Simulation summary

## iridium monosilicide in #221, fixed CoSi cell
PBE results
remark: without LO-TO splitting
highest phonon wavenumber at q = 0 (without LO–TO splitting): 365 cm^-1

## Pb2TiSnO6 in #107
PBEsol results
hole effective mass m_h* harmonically averaged over directions: 0.613 m0

## ordered Ge0.5Si0.5O2 in #14, uniaxially strained by -0.75% along [001]
rigid-ion Morse (force field) results
V/N: 9 Å3/atom

## ordered Mg0.125Cd0.25Zn0.625Se in #156
HSEsol results
calculated smallest valence-to-conduction band gap at the same k-point: 1.780 eV